Simulation summary

crystal & space group & system & method & result \\
\hline
wurtzite GaN & - & complex of a cadmium substitutional on gallium and a magnesium substitutional on gallium (Cd_Ga–Mg_Ga), charge 0, spin 1, about Cs symmetry, nucleus: Ga with 4 N at 1.90 to 1.95 Å, 3.98 Å from the atom with the most spin, mean of 2 alike & HSE06 hybrid DFT & e²qQ/h for ⁶⁹Ga 16.8 MHz; asymmetry parameter of the electric-field-gradient (EFG) tensor 0.82; ∫(ρ↑ − ρ↓) dV over the atom's Voronoi cell -0.006 electrons; atomic s spin population ρs (PAW sphere) -0.005 electrons; atomic p spin population ρp (PAW sphere) -0.008 electrons; atomic d spin population ρd (PAW sphere) 0.009 electrons \\
β-Ga2O3 & C2/m & C on O's site next to C on O's site, charge +1, spin 1/2, on the O site with 3 Ga at a mean 1.91 Å and the O site with 3 Ga at a mean 1.91 Å, about Ci symmetry, nucleus: Ga with 3 O at 1.81 to 1.87 Å and 1 C at 1.97 Å, 1.97 Å from the atom with the most spin, mean of 2 alike & DD-PBE0 on HSE06 geometries & e²qQ/h for ⁶⁹Ga -18.8 MHz; ∫(ρ↑ − ρ↓) dV over the atom's Voronoi cell 0.086 electrons \\